Simulation summary

Formula, Space group, Case, Method, Result
bismuth orthoniobate (BiNbO4), No. 88, -, DFT-PBEsol, softest optical mode frequency at q = 0 (negative if unstable) 70.85 cm-1; ε∞ (isotropic average) 6.468; mean long-wavelength refractive index 2.543; extraordinary minus ordinary refractive index -0.142
Ca3Zn, P-6m2, -, BEEF-vdW, softest optical mode frequency at q = 0 (negative if unstable) 57.10 cm-1
Li2InRhO4, No. 10, -, DFT-r2SCAN, softest optical mode frequency at q = 0 (negative if unstable) 30.43 cm-1; ε∞ (isotropic average) 4.833; mean long-wavelength refractive index 2.198
TiMo3S5Te3, No. 156, -, rVV10, softest optical mode frequency at q = 0 (negative if unstable) 15.91 cm-1
Cs2NaZnF6, No. 225, -, DFT-HSE06, softest optical mode frequency at q = 0 (negative if unstable) -243.9 cm-1
Ca2Zn3STe4, No. 160, -, DFT-r2SCAN, softest optical mode frequency at q = 0 (negative if unstable) 16.92 cm-1; ε∞ (isotropic average) 6.060; mean long-wavelength refractive index 2.462
HfSe, No. 194, -, MACE-MPA-0 (machine-learned potential), softest optical mode frequency at q = 0 (negative if unstable) 89.84 cm-1
Heusler FeCo2Ge, -, "+2.4% uniaxial strain along [110], other dimensions held", DFT-HSE06, softest optical mode frequency at q = 0 (negative if unstable) 181.2 cm-1